formula	space group	method	remark	mixing energy relative to TaNi2Al3 and TaNi2Ge3 in the P4/mmm structure [meV per atom]
tetragonal Ta2Ni4AlGe5	I4/mmm	optB88-vdW	doubtful: it includes the strain energy of another functional's geometry	-3.021